Calculated properties

polar Pca2₁ Hf0.5Zr0.5O2 with cation-site fractions of 6.25% Ca and 6.25% W, unstressed, one Hf14Zr14Ca2W2O64 special quasi-random structure, single-domain, long axis labelled 1, positive 3 along the polarization relative to the fluorite parent phase; LDA (remark: not checked against measurements); piezoelectric constant d33: -3.2 pm/V; piezoelectric constant d31: -1.8 pm/V; piezoelectric constant d32: -2.0 pm/V; piezoelectric constant d15: -1.8 pm/V; piezoelectric constant d24: 8.8 pm/V; piezoelectric constant d33,f of a clamped film (along c): -4.52 pm/V
wurtzite AlN with Ca on 8.33% of the cation sites and Ge on 8.33% of the cation sites, stress-free, one quasi-random Al40Ca4Ge4N48 cell, single domain; LDA (remark: the same calculation in r2SCAN+rVV10 missed its lab check); piezoelectric constant d33: 7.0 pm/V; piezoelectric constant d31: -2.9 pm/V; piezoelectric constant d15: -4.3 pm/V; piezoelectric constant d33,f of a clamped film (along c): 4.91 pm/V
polar orthorhombic (Pca21) Hf0.5Zr0.5O2 with Nb on 6.25% of the cation sites and N on 3.12% of the anion sites, unstressed, one Hf15Zr15Nb2O62N2 special quasi-random structure, single-domain, long axis labelled 1, positive 3 along the polarization relative to the fluorite parent phase; HSE06 (remark: not checked against measurements); piezoelectric constant d33: -1.4 pm/V; piezoelectric constant d31: -5.8 pm/V; piezoelectric constant d32: -2.3 pm/V; piezoelectric constant d15: -5.1 pm/V; piezoelectric constant d24: 7.4 pm/V; piezoelectric constant d33,f of a clamped film (along c): -3.50 pm/V
polar orthorhombic (Pca21) Hf0.5Zr0.5O2 with Ti on 25% of the cation sites, stress-free, one quasi-random Hf12Zr12Ti8O64 cell, single domain, axis 1 the long one and 3 along the polarization as counted from fluorite; PBEsol (remark: not checked against measurements); piezoelectric constant d33: -2.9 pm/V; piezoelectric constant d31: -15.5 pm/V; piezoelectric constant d32: -3.4 pm/V; piezoelectric constant d15: -15.7 pm/V; piezoelectric constant d24: 11.5 pm/V; piezoelectric constant d33,f of a clamped film (along c): -6.25 pm/V
polar orthorhombic HfO2 (space group 29) with cation-site Sm at 6.25% and compensating O vacancies on 1.56% of the O sublattice, unstressed, one Hf30Sm2O63 special quasi-random structure, single-domain, long axis labelled 1, positive 3 along the polarization relative to the fluorite parent phase; LDA (remark: not checked against measurements); piezoelectric constant d33: -3.0 pm/V; piezoelectric constant d31: -0.9 pm/V; piezoelectric constant d32: -2.1 pm/V; piezoelectric constant d15: -1.5 pm/V; piezoelectric constant d24: 7.6 pm/V; piezoelectric constant d33,f of a clamped film (along c): -4.06 pm/V
wurtzite ZnO with 4.17% Sr on the cation sublattice, fully relaxed, single Zn46Sr2O48 SQS, single domain; HSE06 (remark: the same calculation in r2SCAN+rVV10 missed its lab check); piezoelectric constant d33: 11.3 pm/V; piezoelectric constant d31: -5.4 pm/V; piezoelectric constant d15: -10.7 pm/V; piezoelectric constant d33,f of a clamped film (along c): 5.87 pm/V